formula  system  method  remark  result
hexafluoroacetylacetone (enol) adsorbed on fluorinated α-Al2O3(0001), with 15.3 bridging F per nm²  molecularly adsorbed at 0.73 per nm²  r²SCAN+rVV10  -  deformation energy of the surface 0.01 eV; E_def(adsorbate) 0.03 eV; interaction energy between the distorted adsorbate and distorted surface -0.61 eV; nonlocal dispersion contribution to the adsorption energy -0.43 eV
NH2 on alpha-cristobalite SiO2(101) bearing 4.9 surface F per nm²  molecularly adsorbed at 0.61 per nm²  r²SCAN+rVV10  -  deformation energy of the surface 0.03 eV; E_def(adsorbate) 0.01 eV; interaction energy between the distorted adsorbate and distorted surface -0.34 eV; nonlocal dispersion contribution to the adsorption energy -0.09 eV; ΔZPE of adsorption 0.05 eV; highest adsorbate harmonic frequency 3455 cm^-1
CO2 on 1 ML H-capped 4H-SiC(0001) (one H atop each top Si)  molecularly adsorbed at 1.02 per nm²  r²SCAN+rVV10  -  deformation energy of the surface 0.00 eV; E_def(adsorbate) 0.00 eV; interaction energy between the distorted adsorbate and distorted surface -0.13 eV; nonlocal dispersion contribution to the adsorption energy -0.10 eV; ΔZPE of adsorption 0.01 eV; highest adsorbate harmonic frequency 2407 cm^-1
BuNH2 adsorbed on amorphous Si3N4 with 4.3 NH2 and 4.3 NH per nm²  molecularly adsorbed at 0.86 per nm²  r²SCAN+rVV10  one small patch, and a learned potential made the glass; the surface is metastable, as it has a lower form; a bond of the surface opens  deformation energy of the surface 2.12 eV; E_def(adsorbate) 0.09 eV; interaction energy between the distorted adsorbate and distorted surface -3.23 eV; nonlocal dispersion contribution to the adsorption energy -0.30 eV
Si2Cl6/Rh(111), clean surface  molecularly adsorbed at 1.01 per nm²  r²SCAN+rVV10  at best metastable, as a reacted form is lower in r2SCAN+rVV10  deformation energy of the surface 0.12 eV; E_def(adsorbate) 0.51 eV; interaction energy between the distorted adsorbate and distorted surface -1.69 eV; nonlocal dispersion contribution to the adsorption energy -0.93 eV
SiMe3(NMe2) adsorbed on Si(111), with one CH3 on each top Si atom  molecularly adsorbed at 0.87 per nm²  r²SCAN+rVV10  -  deformation energy of the surface 0.01 eV; E_def(adsorbate) 0.01 eV; interaction energy between the distorted adsorbate and distorted surface -0.45 eV; nonlocal dispersion contribution to the adsorption energy -0.32 eV
Mo(C6H6)2 adsorbed on amorphous HfO2 with 6.7 OH per nm²  coverage 0.84 per nm², intact  r²SCAN+rVV10  one small patch, and a learned potential made the glass  deformation energy of the surface 0.05 eV; E_def(adsorbate) 0.03 eV; interaction energy between the distorted adsorbate and distorted surface -1.23 eV; nonlocal dispersion contribution to the adsorption energy -0.68 eV
Cl(ads) on bare Pt(111), atomic adsorption  coverage of 0.94 nm⁻²  r²SCAN+rVV10  the program warned about an electronic state  deformation energy of the surface 0.29 eV; interaction energy between the distorted adsorbate and distorted surface -3.29 eV; nonlocal dispersion contribution to the adsorption energy -0.22 eV; ΔZPE of adsorption 0.03 eV; highest adsorbate harmonic frequency 233 cm^-1
atomic F adsorbed on TiN(111), with a full layer of O in the places of the next N  coverage of 1.08 nm⁻²  r²SCAN+rVV10  an idealized termination; a bond of the surface opens  deformation energy of the surface 1.65 eV; interaction energy between the distorted adsorbate and distorted surface -6.74 eV; nonlocal dispersion contribution to the adsorption energy 0.05 eV; ΔZPE of adsorption 0.06 eV; highest adsorbate harmonic frequency 768 cm^-1
Si2H6 adsorbed on Ru(0001) precovered with 1 ML H in fcc hollows  molecularly adsorbed at 0.99 per nm²  r²SCAN+rVV10  -  deformation energy of the surface 0.00 eV; E_def(adsorbate) 0.05 eV; interaction energy between the distorted adsorbate and distorted surface -0.37 eV; nonlocal dispersion contribution to the adsorption energy -0.28 eV
MoCl5 adsorbed on hydroxylated anatase TiO2(001) with 4.7 × 10¹⁴ terminal OH per cm²  molecularly adsorbed at 0.78 per nm²  r²SCAN+rVV10  the real surface's reconstruction is left out  deformation energy of the surface 0.43 eV; E_def(adsorbate) 0.58 eV; interaction energy between the distorted adsorbate and distorted surface -2.39 eV; nonlocal dispersion contribution to the adsorption energy -0.46 eV; ΔZPE of adsorption 0.02 eV; highest adsorbate harmonic frequency 407 cm^-1
OH adsorbed on bare W(110)  coverage 0.88 per nm², intact  r²SCAN+rVV10  -  deformation energy of the surface 0.12 eV; E_def(adsorbate) 0.01 eV; interaction energy between the distorted adsorbate and distorted surface -4.55 eV; nonlocal dispersion contribution to the adsorption energy -0.15 eV; ΔZPE of adsorption 0.14 eV; highest adsorbate harmonic frequency 3759 cm^-1